Computed values

[rev-vdW-DF2] reaction Al(CH3CH(CH2)CH3)3I* → Al(CH3CH(CH2)CH3)2I* + CH3CH(CH2)CH3* on Al/Cu-terminated θ-CuAl2(101) (remark: this method puts whole depositions too far uphill): reaction energy for separately adsorbed reactants and products = -0.56 eV
[DFT-r2SCAN] interstitial Au in amorphous Al2O3, in charge state +1, EF = (E_VBM + E_CBM)/2, averaged over the most favourable site per cell (remark: not checked against measurements; a learned potential made the glass): E_sol vs. bulk Au = 2.60 eV, E_sol vs. isolated Au atom = -0.82 eV
[DFT-HSE06] HfO2 (space group Pca2_1), tantalum–yttrium defect pair (Ta_Hf–Y_Hf), most favourable atomic arrangement for each defect charge (remark: the supercell may bias an open shell's anisotropy; not checked against measurements): (0/-1) charge transition level above the VBM at -1.5% hydrostatic volume change = 4.865 eV, (0/-1) charge transition level above the VBM at +1.5% hydrostatic volume change = 4.775 eV, defect level E(0/-1) − Ev, (001) biaxial strain of -2% = 4.855 eV, defect level E(0/-1) − Ev, (001) biaxial strain of +2% = 4.800 eV, (0/-1) charge transition level above the VBM at -1% strain under uniaxial stress along [100] = 4.785 eV, (0/-1) charge transition level above the VBM at +1% strain under uniaxial stress along [100] = 4.845 eV
[DFT-r2SCAN] extra rhodium atom in H-free silicon oxycarbide glass containing 9% C, charge state q = +2, lowest-energy site per supercell, averaged over supercells (remark: this method missed its lab check; the glass is a bond-switching model): separation of the rhodium atom from its closest neighbor = 2.11 Å
[DFT-r2SCAN] amorphous oxide with a metal composition of In:Ga:Zn = 2:1:1, Zn atom (bonded to 4 O; 3.94 Å from the defect) at an O vacancy (charge +2; the missing O was bonded to 1 In and 2 Ga; nearest metals Ga at 1.7 Å, Ga at 2.2 Å, In at 2.3 Å, Zn at 3.1 Å and In at 3.3 Å) (remark: not checked against measurements; a learned potential made the glass; includes a lasting rearrangement of the glass; without the cell's charged background, about 0.2 eV higher per unit of positive charge; with the core hole its sign may differ): initial-state Zn 1s core-level shift (CLS) from the mean Zn binding energy in the defect-free film = 0.00 eV, Zn 1s binding energy shift in the initial-state approximation, relative to the same atom without the defect = 0.22 eV
[DFT-r2SCAN] Gd:Hf0.75Zr0.25O2 in the antipolar Pbca phase, 6.25 cation% Gd, with compensating V_O on 1.56% of O sites, fully relaxed, single Hf23Zr7Gd2O63 SQS (remark: not checked against measurements): shortest edge length of the pseudo-cubic unit cell = 5.051 Å, second-longest pseudocubic lattice parameter = 5.098 Å, longest cell edge in the pseudocubic setting = 5.259 Å
[RPBE//r²SCAN+rVV10] hydroxylated anatase TiO2(001), with 4.7 terminal OH per nm², reaction O-H* + Ti(OtBu)4 → O-Ti(OtBu)3* + tBuOH (first ligand exchange), 1.28 nm² cell (remark: not checked against measurements): energy of reaction between isolated reactants and isolated products = 0.39 eV
[optB88-vdW//rev-vdW-DF2] cleavage of SiH3Cl* into SiH2Cl* + H* on a NbSi2(10-12) slab terminated by Si and pre-covered by 7.8 CH3 per nm², in-plane cell area 1.53 nm² (remark: the same calculation in rev-vdW-DF2 missed its lab check on clean surfaces' barriers; the surface itself rearranges; the layer rearranges into a higher form than its reference, and a lower one may exist; may include a further rebuilding of the surface): Ea from the adsorbed reactant = 0.05 eV, reverse Ea relative to isolated adsorbed products = 0.55 eV, change in transition-state energy from the clean surface, with both energies relative to the gas = 0.71 eV
[PBEsol on r²SCAN geometries] Pd2Si (space group P-62m), palladium-site lithium, most favorable crystallographically distinct site (remark: not checked against measurements): Li impurity formation energy, referenced to bulk Li and bulk Pd = 0.03 eV
[binary-encounter-Bethe (BEB) theory on G0W0 levels//ωB97X-D3(BJ)] gaseous MoCp2Me, name: bis(cyclopentadienyl)(methyl)molybdenum (remark: not checked against measurements): rate coefficient for ionization by electron impact (Maxwell–Boltzmann distribution, k_BT_e = 2 eV) = 3.2e-15 m³/s, rate coefficient for ionization by electron impact (Maxwell–Boltzmann distribution, k_BT_e = 3 eV) = 1.6e-14 m³/s, rate coefficient for ionization by electron impact (Maxwell–Boltzmann distribution, k_BT_e = 5 eV) = 7.1e-14 m³/s, rate coefficient for ionization by electron impact (Maxwell–Boltzmann distribution, k_BT_e = 10 eV) = 2.9e-13 m³/s
[DD-r²SCAN] tetragonal GeO2, germanium-site cadmium, spin-polarized, total moment 1 μB at charge state -1 and 0 μB at charge state -2: transition level ε(-2/-1) measured from the VBM = 1.88 eV, transition level ε(-2/-1) measured down from the CBM = 3.12 eV
[ωB97M-V//ωB97X-D3(BJ)] gas-phase dissociation Ru(CO)4(py)⁺ → Ru(CO)3(py) + CO⁺, py: pyridine (remark: not checked against measurements): D(0 K) = 8.98 eV
[harmonic transition-state theory on r²SCAN+rVV10//rev-vdW-DF2] surface reaction HCOOH_ads → HCOO_ads + H_ads on Ru(0001) with 9.8 × 10¹⁴ cm⁻² of preadsorbed O, in-plane cell area 1.02 nm² (remark: the same calculation in rev-vdW-DF2 missed its lab check on clean surfaces' barriers; any barrier to entering the layer is left out): log10 of the reactive sticking coefficient at 300 °C, neglecting site blocking by the layer = -0.4
[PBEsol + non-self-consistent spin-orbit coupling on rescaled r²SCAN geometries] Ta2Si (space group I4/mcm), free-standing (101) slab, 0.78 nm thick,, [1-1-1] transport at 300 K, 12 atomic layers, two Ta-terminated surfaces with an as-cut outer Ta–Si interlayer distance of 0.34 Å (remark: not checked against measurements): width-normalised ballistic conductance for a chemical potential shift of -0.2 eV = 3.06 G₀/nm, width-normalised ballistic conductance for a chemical potential shift of -0.1 eV = 3.01 G₀/nm, width-normalised ballistic conductance for a chemical potential shift of +0.1 eV = 3.41 G₀/nm, width-normalised ballistic conductance for a chemical potential shift of +0.2 eV = 3.57 G₀/nm
[DD-r²SCAN] wurtzite GaN (space group P6_3mc), scandium–vacancy defect pair (Sc_Ga–V_Ga), most favourable atomic arrangement for each defect charge (remark: not checked against measurements): relaxation volume in charge state -1 with the Fermi level at the valence band maximum = 8.2 Å³, Ω_rel for q = -1 with EF at the conduction-band minimum = 2.1 Å³, dΔE_f/dε for (001) in-plane biaxial strain (positive in tension), q = -1, εF = 0 at the VBM = -205 meV/%, lowest slope of formation energy vs. tensile strain among defect orientations, uniaxial stress along [100], charge -1, Fermi level at the valence band maximum = -70 meV/%, strain coefficient of the formation energy (tension positive) for uniaxial loading along [100] with free lateral relaxation, most positive over orientations, charge -1, Fermi level at EV = -67 meV/%
[r²SCAN-D4/SMD//B3LYP-D4] hydrolysis of SiH2(GeH3)–OH (a cluster mimicking SiGe) at the Si–O bond promoted by H3PO4(aq), 3 additional explicit water molecules, 1 M etchant, associative mechanism (remark: this method missed its lab check; the change with temperature is unreliable): log10 of the Eyring rate constant per bond (s⁻¹) at 80 °C and 1 M etchant = 2.5, log10 of the Eyring rate constant per bond (s⁻¹) at 160 °C and 1 M etchant = 2.8
[r²SCAN+rVV10] Ir(111) + 1/4 ML O (fcc hollows, 2×2), band of the bend of CH bonded to two C and Ru (mixed with the C-C stretch of CH bonded to two C and Ru; the 2nd highest in wavenumber of 6 such; one mode per cell) at the reacting site after the step Ru(EtCp)2 → C14H17Ru* + H* (Ru(EtCp)2 dissociates at a C-H bond of an ethyl's CH3), in-plane cell area of 1.0 nm² (remark: not checked against measurements; the product may have lower forms): infrared band strength per cell for out-of-plane polarisation = 0.2 km/mol
[DFT-r2SCAN] GaAs (space group F-43m), Ga-site C impurity at the Lomer edge dislocation with As core, Burgers vector 1/2⟨110⟩, line along ⟨110⟩, glide plane (001), core structure: 5/7 ring, one defect per 16.0 Å of line (remark: this method missed its lab check in Si; includes the potential of a charged line, which depends on the cell; the crystal between the cell's cores is strongly sheared): segregation energy to the dislocation with EF at VBM + 0.24 eV, sign chosen so that positive means attraction = 1.14 eV, segregation energy to the dislocation with EF at VBM + 0.37 eV, sign chosen so that positive means attraction = 1.14 eV
[r²SCAN+rVV10] Cl/Si(001)-(2×1) (fully covered apart from the reacting sites), band of the antisymmetric Si-Cl stretch of Cl bonded to Si (one mode per cell) at the reacting site after the step SiHCl3(g) → SiHCl2* + Cl* (at the two atoms of one dimer (bare Si and bare Si)), in-plane cell area of 2.4 nm² (remark: the product may have lower forms): harmonic vibrational frequency = 586 cm^-1, ω_harm (D in place of H) = 601 cm^-1
[DFT-r2SCAN] AlP (space group F-43m), tensile loading in the [110] direction, uniaxial stress state: transverse strain perpendicular to the loading direction and to [001] at 30% tensile strain = -0.3 %
[PBEsol + Landauer transport] Ti at the Σ11 (332)[1-10] STGB of Cu (fcc), occupying Cu lattice sites, 3.34 solutes per nm² (remark: the same calculation in r2SCAN missed its lab check on pure metals' clean boundaries; may not be converged): change in specific resistance relative to the clean grain boundary = 0.235 fΩ m², area-normalized resistance = 0.416 fΩ m², average reflection probability R = 31.9 %, ballistic Landauer conductance per unit area = 0.7650 ×10¹⁵ S/m²
[r²SCAN+rVV10] glassy InGaZnO4, reaction In-O + NH3 → In-NH2 + H-O of one molecule with one In-O bond, at one 2.27 Å bond picked for a low product, with the attacked In bonded to 5 O, and the leaving O to 1 Ga, 2 Zn and 1 In at angles of 90°, 95° and 118° to the bond, at the transition state (remark: a learned potential made the glass; other bonds change too; the attacked bond doesn't fully break): magnitude of the imaginary frequency with all other glass atoms fixed = 1118 cm^-1, r(In_attacked–O_leaving) = 3.04 Å, r(In_attacked–N_molecule) = 2.12 Å, interatomic distance between the reacting molecule's N and the migrating H = 1.39 Å, O(leaving)–H(transferred) distance = 1.19 Å
[ωB97X-D3(BJ)] intermediate in the gas-phase exchange of ligands between Zr(C2H5)Cl3 and Zn(C2H5)2 to give Zr(C2H5)2Cl2 and Zn(C2H5)Cl, multiplicity 1, old and new bonds coexisting, off-pathway: distance between the Zn and Cl atoms that become bonded in the reaction = 2.42 Å, Mayer bond order for the zinc–chlorine bond established in the course of the reaction = 0.42
[PBEsol on HSE06 geometries] rock-salt MgO, titanium–vacancy defect pair (Ti_Mg–V_O), charge 0, spin 1, about C4v symmetry, nucleus: O with 5 Mg at 2.08 to 2.10 Å and 1 Ti at 2.27 Å, 2.27 Å from the atom with the most spin: ¹⁷O Fermi contact term = 0.57 MHz, anisotropic part b of the ¹⁷O hyperfine interaction (A∥ = a_iso + 2b) = 0.82 MHz, CQ(¹⁷O) = -0.54 MHz, net spin within the atom's Voronoi cell = 0.034 electrons